Calculated properties

Compound & Symmetry & System & Theory & Volume [Å³/atom] \\
\hline
orthorhombic ZrGe$_{7}$ & Cmcm, orthorhombic & - & r2SCAN & 21.2 \\
hexagonal Ga$_{3}$TiSi$_{2}$ & P6/mmm, hexagonal & - & r2SCAN & 15.6 \\
triclinic InCu$_{2}$LaO$_{5}$ & P$\bar{1}$, triclinic & - & r2SCAN & 13.5 \\
ScGa3O6 & C2/m & - & r2SCAN & 11.1 \\
monoclinic MgCuGe$_{3}$N$_{5}$ & P2$_{1}$, monoclinic & - & r2SCAN+rVV10 & 11.3 \\
triclinic Co$_{7}$CO$_{24}$P$_{6}$ & P$\bar{1}$, triclinic & - & r2SCAN+U & 11.0 \\
orthorhombic Cu$_{3}$Te$_{4}$Cl$_{4}$ & Cmce, orthorhombic & - & optB86b-vdW & 25.9 \\
Ti2NiB2 & Cmmm & - & r2SCAN & 10.5 \\
monoclinic ZrAgO$_{3}$ & P2$_{1}$/c, monoclinic & - & r2SCAN & 12.4 \\
tetragonal NbSn$_{3}$Te$_{5}$ & I$\bar{4}$, tetragonal & - & r2SCAN+rVV10 & 30.6 \\
tetragonal Pd$_{4}$Fe$_{12}$N$_{3}$ & P4/mmm, tetragonal & - & r2SCAN & 11.7 \\
GeMoSe5 & P1 & no spin & r2SCAN+rVV10 & 26.6 \\
tetragonal Be$_{2}$ZnSe$_{3}$ & I$\bar{4}$m2, tetragonal & - & r2SCAN+rVV10 & 18.8 \\
monoclinic TaBF$_{8}$ & C2/m, monoclinic & - & r2SCAN+rVV10 & 13.3 \\
orthorhombic Al$_{6}$In$_{5}$SmO$_{18}$ & Pmc2$_{1}$, orthorhombic & - & HSE06 & 9.9 \\
monoclinic In$_{2}$BiSe$_{5}$ & C2/m, monoclinic & non-spin-polarized & r2SCAN+rVV10 & 26.3 \\